{"compound": "clean tungsten (110) surface", "system": "reaction [C4H11O3Si]* + Mo(CO)6 → [C4H11O3Si]Mo(CO)5* + CO at a full inhibitor layer of butyltrihydroxysilane (bound by Si(nBu)(OH)3 → SiC4H11O3* + ½ H2; 5.4 per nm²), less one molecule per cell,, 1.48 nm² cell, gas at 10 Pa", "method": "transition-state theory on optB88-vdW//r²SCAN+rVV10", "remark": "not checked against measurements; from a constrained structure, not a true saddle; the reference layer relaxed to a lower form; the separated products may be too high; the top may be a constrained point on the way into the layer; with estimated vibrations", "log10 of the net turnover frequency in s⁻¹ at 150 °C, neglecting competing reactions": -27.9, "log10 of the net turnover frequency in s⁻¹ at 250 °C, neglecting competing reactions": -23.1, "log10 of the net turnover frequency in s⁻¹ at 350 °C, neglecting competing reactions": -19.8}
{"compound": "TiN(111) surface with a full O monolayer at bulk-continuation N sites, one in three O present as O-H", "system": "reaction O-[C5H13O2Si]* + MoCl5 → O-MoCl4* + [C5H13O2Si]Cl at a full inhibitor layer of trimethoxy(propyl)silane (bound by Si(nPr)(OMe)3 + H* → SiC5H13O2* + CH4O; 1.8 per nm²), 1.62 nm² cell, gas at 10 Pa", "method": "transition-state theory on rev-vdW-DF2//r²SCAN+rVV10", "remark": "not checked against measurements; each molecule is taken to wait as the bound ion; the adsorbed precursor is ionized, so this holds only at about one per cell; with estimated vibrations", "log10 of the net turnover frequency in s⁻¹ at 250 °C, neglecting competing reactions": -9.6, "log10 of the net turnover frequency in s⁻¹ at 400 °C, neglecting competing reactions": -7.0, "log10 of the net turnover frequency in s⁻¹ at 550 °C, neglecting competing reactions": -5.6}
{"compound": "amorphous SiO₂ with 4.1 OH/nm²", "system": "reaction Ru(PhEt)(Et-chd) → Ru(PhEt)* + Et-chd (Ru(PhEt)(Et-chd) = (1-ethyl-1,4-cyclohexadiene)(ethylbenzene)ruthenium) at a full inhibitor layer of acetic acid (bound by AcOH + OH* → C2H3O2* + H2O; 3.4 per nm²), 1.45 nm² cell, gas at 10 Pa", "method": "transition-state theory on HSE06-D3(BJ)//r²SCAN+rVV10", "remark": "not checked against measurements; from a constrained structure, not a true saddle; one patch of a glass that a learned potential made; the constraint may raise the top; the slab has a lower form; the true top may be higher; with estimated vibrations", "log10 of the net turnover frequency in s⁻¹ at 150 °C, neglecting competing reactions": -28.9, "log10 of the net turnover frequency in s⁻¹ at 250 °C, neglecting competing reactions": -23.8, "log10 of the net turnover frequency in s⁻¹ at 350 °C, neglecting competing reactions": -20.3}
{"compound": "amorphous Si₃N₄ with surface densities of 4.3 NH₂ and 4.3 NH per nm²", "system": "reaction [C5H9O2]* + Mo(CO)6 → [C5H9O2]Mo(CO)5* + CO at a full inhibitor layer of pivalic acid (bound by tBuCOOH + NH2* → C5H9O2* + NH3; 3.4 per nm²), less one molecule per cell,, 1.16 nm² cell, gas at 10 Pa", "method": "transition-state theory on HSE06-D3(BJ)//r²SCAN+rVV10", "remark": "not checked against measurements; its edge-sharing tetrahedra may be unusually reactive; one patch of a glass that a learned potential made; the slab has a lower form; with estimated vibrations", "log10 of the net turnover frequency in s⁻¹ at 150 °C, neglecting competing reactions": -9.9, "log10 of the net turnover frequency in s⁻¹ at 250 °C, neglecting competing reactions": -8.0, "log10 of the net turnover frequency in s⁻¹ at 350 °C, neglecting competing reactions": -6.7}
{"compound": "clean molybdenum (110) surface", "system": "reaction ZnEt2 → C4H9Zn* + H* (by C-H scission; ZnEt2 = diethylzinc) at a full inhibitor layer of (dimethylamino)trimethylsilane (bound by SiMe3(NMe2) → SiC5H14N* + ½ H2; 2.0 per nm²), 1.54 nm² cell, gas at 10 Pa", "method": "transition-state theory on r²SCAN+rVV10", "remark": "not checked against measurements; an unconfirmed saddle; other bonds change too; the inhibitors move aside, over an unknown barrier; with estimated vibrations", "log10 of the net turnover frequency in s⁻¹ at 150 °C, neglecting competing reactions": 4.4, "log10 of the net turnover frequency in s⁻¹ at 250 °C, neglecting competing reactions": 4.3, "log10 of the net turnover frequency in s⁻¹ at 350 °C, neglecting competing reactions": 4.3}
{"compound": "amorphous Al2O3 with 7.2 OH per nm²", "system": "reaction [C6H5N]H* + Ru(EtCp)2 → [C6H5N]Ru(EtCp)* + EtCpH (Ru(EtCp)2 = bis(ethylcyclopentadienyl)ruthenium) at a full inhibitor layer of aniline (bound by aniline + OH* → C6H6N* + H2O; 4.5 per nm²), less one molecule per cell,, 1.11 nm² cell, gas at 10 Pa", "method": "transition-state theory on HSE06-D3(BJ)//r²SCAN+rVV10", "remark": "not checked against measurements; a higher saddle may lie on the way; crowded by its periodic images; one patch of a glass that a learned potential made; the slab has a lower form; with estimated vibrations", "log10 of the net turnover frequency in s⁻¹ at 150 °C, neglecting competing reactions": -43.0, "log10 of the net turnover frequency in s⁻¹ at 250 °C, neglecting competing reactions": -35.3, "log10 of the net turnover frequency in s⁻¹ at 350 °C, neglecting competing reactions": -30.0}
{"compound": "amorphous HfO₂ with 6.7 OH/nm²", "system": "reaction Hf(NMe2)4 → HfC8H24N4(H)* (in which the surface's O-H bond parts, with what it took from the surface in brackets; Hf(NMe2)4 = tetrakis(dimethylamido)hafnium) at a full inhibitor layer of ethanol (bound by EtOH + OH* → C2H5O* + H2O; 5.9 per nm²), less one molecule per cell,, 1.19 nm² cell, gas at 10 Pa", "method": "transition-state theory on rev-vdW-DF2//r²SCAN+rVV10", "remark": "not checked against measurements; a product has no bond to the surface, and might desorb; one patch of a glass that a learned potential made; the product can fall back, so it assumes a further step that takes 1 s; with estimated vibrations", "log10 of the net turnover frequency in s⁻¹ at 150 °C, neglecting competing reactions": -22.4, "log10 of the net turnover frequency in s⁻¹ at 250 °C, neglecting competing reactions": -22.1, "log10 of the net turnover frequency in s⁻¹ at 350 °C, neglecting competing reactions": -21.9}
{"compound": "bare Ru(0001)", "system": "reaction Ru(EtCp)(dmpd) → C14H19Ru* + H* (by C-H scission; Ru(EtCp)(dmpd) = (2,4-dimethylpentadienyl)(ethylcyclopentadienyl)ruthenium) at a full inhibitor layer of aniline (bound by aniline → C6H6N* + ½ H2; 1.9 per nm²), less one molecule per cell,, 1.57 nm² cell, gas at 10 Pa", "method": "transition-state theory on optB88-vdW//r²SCAN+rVV10", "remark": "not checked against measurements; with estimated vibrations", "log10 of the net turnover frequency in s⁻¹ at 150 °C, neglecting competing reactions": 4.2, "log10 of the net turnover frequency in s⁻¹ at 250 °C, neglecting competing reactions": 4.1, "log10 of the net turnover frequency in s⁻¹ at 350 °C, neglecting competing reactions": 4.1}
{"compound": "clean copper (111) surface", "system": "reaction Ru(EtCp)2 → C14H17Ru* + H* (by C-H scission; Ru(EtCp)2 = bis(ethylcyclopentadienyl)ruthenium) at a full inhibitor layer of pyrrole (bound by pyrrole → C4H4N* + ½ H2; 4.0 per nm²), 1.48 nm² cell, gas at 10 Pa", "method": "transition-state theory on r²SCAN+rVV10", "remark": "not checked against measurements; a product has no bond to the surface, and might desorb; assumes that the H is carried off; with estimated vibrations", "log10 of the net turnover frequency in s⁻¹ at 150 °C, neglecting competing reactions": -11.1, "log10 of the net turnover frequency in s⁻¹ at 250 °C, neglecting competing reactions": -9.1, "log10 of the net turnover frequency in s⁻¹ at 350 °C, neglecting competing reactions": -7.7}
{"compound": "Cu₂O(100) with bridging OH at an areal density of 5.6/nm², standing in for copper's native oxide", "system": "reaction O-H* + Mo(NtBu)2(NMe2)2 → O-Mo(NtBu)(NHtBu)(NMe2)2* (Mo(NtBu)2(NMe2)2 = bis(tert-butylimido)bis(dimethylamido)molybdenum), 1.43 nm² cell, gas at 10 Pa", "method": "transition-state theory on rev-vdW-DF2//r²SCAN+rVV10", "remark": "this method missed its lab check on sticking probabilities; a higher saddle may lie on the way; an unconfirmed saddle; from a constrained structure, not a true saddle; the product can fall back, so it assumes a further step that takes 1 s; with estimated vibrations", "log10 of the net turnover frequency in s⁻¹ at 150 °C, neglecting competing reactions": -5.0, "log10 of the net turnover frequency in s⁻¹ at 250 °C, neglecting competing reactions": -7.7, "log10 of the net turnover frequency in s⁻¹ at 350 °C, neglecting competing reactions": -9.5, "log10 of the net turnover frequency in s⁻¹ at 450 °C, neglecting competing reactions": -10.9}
{"compound": "a-MoO₃ surface (4.1 OH nm⁻²) representing the native oxide of molybdenum", "system": "reaction [C6H5N]H* + MoO2Cl2 → [C6H5N]MoO2Cl* + HCl at a full inhibitor layer of aniline (bound by aniline + OH* → C6H6N* + H2O; 2.7 per nm²), less one molecule per cell,, 1.46 nm² cell, gas at 10 Pa", "method": "transition-state theory on HSE06-D3(BJ)//r²SCAN+rVV10", "remark": "not checked against measurements; a structure isn't fully relaxed; from a constrained structure, not a true saddle; one patch of a glass that a learned potential made; with estimated vibrations", "log10 of the net turnover frequency in s⁻¹ at 250 °C, neglecting competing reactions": -4.9, "log10 of the net turnover frequency in s⁻¹ at 400 °C, neglecting competing reactions": -3.8, "log10 of the net turnover frequency in s⁻¹ at 550 °C, neglecting competing reactions": -3.1}